crystal  symmetry  system  method  electron band mass [m_e]
C14H10N4O4  P-1  -2.4% uniaxial strain along [100], other dimensions held  rVV10  3.53